Computed values

mBJ gives ScInSe2 (space group R-3m) a theoretical difference between the lowest direct gap and the fundamental band gap in mBJ of 0.51 eV.
mBJ gives Ag2HgGeTeSe3 (space group Cm) a theoretical difference between the lowest direct gap and the fundamental band gap in mBJ of 0.00 eV.
mBJ predicts that Ca3SbBO3 (space group P63/mmc) has a theoretical difference between the lowest direct gap and the fundamental band gap in mBJ of 0.14 eV.
mBJ predicts that stannite Cu2ZnSiTe4 (space group I-42m) has a theoretical difference between the lowest direct gap and the fundamental band gap in mBJ of 0.13 eV.